Simulation summary

Calculations on CdMgSSe in R3m with MS-PBEl yield an average volume per atom of 26.3 Å³/atom.
Calculations on Sn2Si3 in R3m with PET-OMat-S (machine-learned potential) yield an average volume per atom of 26.3 Å³/atom.